Simulation summary

At the RPBE level, Cu (Fm-3m) (in compression along [100], other stresses relaxed) shows a compressive true stress σ_true at 0.8% compressive strain of 0.54 GPa, a compressive true stress σ_true at 2% compressive strain of 1.22 GPa, a compressive true stress σ_true at 4% compressive strain of 2.20 GPa, a compressive true stress σ_true at 6% compressive strain of 2.83 GPa, a compressive true stress σ_true at 8% compressive strain of 3.13 GPa and a compressive true stress σ_true at 8.8% compressive strain of 3.14 GPa.
At the r2SCAN level, cubic aluminum (Fm-3m, No. 225) (under [100] uniaxial compressive stress) shows a compressive true stress σ_true at 0.8% compressive strain of 0.81 GPa, a compressive true stress σ_true at 2% compressive strain of 2.10 GPa, a compressive true stress σ_true at 4% compressive strain of 4.30 GPa, a compressive true stress σ_true at 6% compressive strain of 6.19 GPa, a compressive true stress σ_true at 8% compressive strain of 7.68 GPa and a compressive true stress σ_true at 10% compressive strain of 9.09 GPa.
At the RPBE level, orthorhombic titanium disilicide (Fddd, No. 70) (C54 structure, axes b < a < c, in compression along [001], other stresses relaxed) (remark: past the first instability in r2SCAN) shows a compressive true stress σ_true at 16% compressive strain of 75.6 GPa, a compressive true stress σ_true at 17% compressive strain of 76.5 GPa, a compressive true stress σ_true at 17.5% compressive strain of 75.0 GPa and a compressive true stress σ_true at 18% compressive strain of 72.4 GPa.
At the r2SCAN level, RuAl (Pm-3m) (in compression along [100], other stresses relaxed) (remark: past the first instability in r2SCAN) shows a compressive true stress σ_true at 18% compressive strain of 83.5 GPa and a compressive true stress σ_true at 19% compressive strain of 84.8 GPa.
According to PBEsol, monoclinic hafnium dioxide (P2₁/c, No. 14) (baddeleyite-type, a < b < c setting, β = 100°, [010] compression with zero transverse and shear stresses) has a compressive true stress σ_true at 0.8% compressive strain of 2.12 GPa, a compressive true stress σ_true at 2% compressive strain of 4.99 GPa, a compressive true stress σ_true at 4% compressive strain of 9.71 GPa, a compressive true stress σ_true at 6% compressive strain of 15.0 GPa and a compressive true stress σ_true at 8% compressive strain of 21.0 GPa.
At the r2SCAN level, cubic tungsten (Im-3m, No. 229) (under [111] uniaxial compressive stress) shows a compressive true stress σ_true at 0.8% compressive strain of 3.37 GPa, a compressive true stress σ_true at 2% compressive strain of 8.84 GPa, a compressive true stress σ_true at 4% compressive strain of 19.3 GPa, a compressive true stress σ_true at 6% compressive strain of 32.2 GPa, a compressive true stress σ_true at 8% compressive strain of 47.8 GPa and a compressive true stress σ_true at 10% compressive strain of 65.9 GPa.
According to r2SCAN, Ge (Fd-3m) (in compression along [111], other stresses relaxed) has a compressive true stress σ_true at 20% compressive strain of 20.3 GPa.
According to PBEsol, SiO2 (P3121) (α-quartz structure, in compression along [10-10], other stresses relaxed) has a compressive true stress σ_true at 12% compressive strain of 10.6 GPa, a compressive true stress σ_true at 14% compressive strain of 13.0 GPa, a compressive true stress σ_true at 16% compressive strain of 15.7 GPa, a compressive true stress σ_true at 18% compressive strain of 18.6 GPa, a compressive true stress σ_true at 20% compressive strain of 21.5 GPa and a compressive true stress σ_true at 22% compressive strain of 23.6 GPa.
According to r2SCAN, cubic tantalum metal (Im-3m, No. 229) (under [100] uniaxial compressive stress) has a compressive true stress σ_true at 6.2% compressive strain of 7.01 GPa, a compressive true stress σ_true at 6.5% compressive strain of 6.78 GPa, a compressive true stress σ_true at 7% compressive strain of 6.66 GPa, a compressive true stress σ_true at 8% compressive strain of 7.72 GPa and a compressive true stress σ_true at 10% compressive strain of 11.1 GPa.
At the PBEsol level, cubic cobalt disilicide (Fm-3m, No. 225) (fluorite, under uniaxial compressive stress in the [111] direction) shows a compressive true stress σ_true at 0.8% compressive strain of 2.04 GPa, a compressive true stress σ_true at 2% compressive strain of 5.35 GPa, a compressive true stress σ_true at 4% compressive strain of 11.1 GPa and a compressive true stress σ_true at 6% compressive strain of 17.2 GPa.
According to RPBE, WSi2 (I4/mmm) (C11b structure, in compression along [001], other stresses relaxed) has a compressive true stress σ_true at 0.8% compressive strain of 4.06 GPa, a compressive true stress σ_true at 2% compressive strain of 10.7 GPa, a compressive true stress σ_true at 4% compressive strain of 23.3 GPa, a compressive true stress σ_true at 6% compressive strain of 37.9 GPa, a compressive true stress σ_true at 8% compressive strain of 54.9 GPa and a compressive true stress σ_true at 10% compressive strain of 74.3 GPa.
According to PBEsol, rhombohedral aluminium oxide (R-3c, No. 167) (corundum structure, uniaxial compression along [0001], all other stress components relaxed) has a compressive true stress σ_true at 0.8% compressive strain of 3.41 GPa, a compressive true stress σ_true at 2% compressive strain of 8.57 GPa, a compressive true stress σ_true at 4% compressive strain of 17.2 GPa, a compressive true stress σ_true at 6% compressive strain of 25.8 GPa, a compressive true stress σ_true at 8% compressive strain of 34.4 GPa and a compressive true stress σ_true at 10% compressive strain of 43.2 GPa.
At the PBEsol level, MoSi2 (I4/mmm) (C11b structure, in compression along [001], other stresses relaxed) shows a compressive true stress σ_true at 0.8% compressive strain of 4.03 GPa, a compressive true stress σ_true at 2% compressive strain of 10.6 GPa, a compressive true stress σ_true at 4% compressive strain of 23.1 GPa, a compressive true stress σ_true at 6% compressive strain of 37.5 GPa, a compressive true stress σ_true at 8% compressive strain of 54.3 GPa and a compressive true stress σ_true at 10% compressive strain of 72.1 GPa.
At the PBEsol level, NiSi (Pnma) (MnP-type structure, axes b < a < c, in compression along [001], other stresses relaxed) (remark: not well converged with the k-mesh, so an early peak may not be real) shows a compressive true stress σ_true at 0.8% compressive strain of 1.11 GPa, a compressive true stress σ_true at 2% compressive strain of 2.63 GPa, a compressive true stress σ_true at 4% compressive strain of 5.06 GPa, a compressive true stress σ_true at 6% compressive strain of 7.18 GPa, a compressive true stress σ_true at 7.4% compressive strain of 7.56 GPa and a compressive true stress σ_true at 8% compressive strain of 7.51 GPa.
According to r2SCAN, Si3N4 (P63/m) (β-Si3N4-type structure, in compression along [0001], other stresses relaxed) (remark: past the first instability in r2SCAN) has a compressive true stress σ_true at 24% compressive strain of 249.0 GPa, a compressive true stress σ_true at 25% compressive strain of 260.5 GPa and a compressive true stress σ_true at 25.5% compressive strain of 269.4 GPa.
At the PBEsol level, hexagonal gallium(III) nitride (P6₃mc, No. 186) (wurtzite-type, compressed along [10-10] with transverse and shear stresses relaxed to zero) shows a compressive true stress σ_true at 0.8% compressive strain of 2.29 GPa, a compressive true stress σ_true at 2% compressive strain of 5.70 GPa, a compressive true stress σ_true at 4% compressive strain of 11.3 GPa, a compressive true stress σ_true at 6% compressive strain of 16.8 GPa, a compressive true stress σ_true at 8% compressive strain of 21.8 GPa and a compressive true stress σ_true at 10% compressive strain of 26.4 GPa.